Computed values

When NH3 adsorbate on a clean AlN(10-10) substrate (non-dissociative adsorption, θ = 1.08 nm⁻²) is calculated with ωB97M-V//r2SCAN+rVV10 (remark: not checked against measurements), the ΔE_ads (negative means binding) is -1.88 eV.
We ran r2SCAN with HSE06 band edges on K_Si in 4H-carborundum (site 2a, first shell 4 × C at 1.88 Å on average, in the dopant's best-case growth limit, with K at 0 eV and Si at -0.53 eV versus their elemental reference phases) (remark: not converged with the cell's size; an unsure finite-size correction; not checked against measurements) and found that its energy of formation for net charge -3 with the electron chemical potential at the VBM is 15.60 eV.